Calculated properties

Compound, Space group, Method, Wavenumber of the lowest-lying optical phonon at the Brillouin zone centre (negative if imaginary) [cm-1], one-third of the trace of the high-frequency dielectric tensor, Direction-averaged n(0), Optical birefringence (extraordinary minus ordinary)
PbB2HfO6, R-3, DFT (PBEsol), 72.21, 4.198, 2.049, -0.110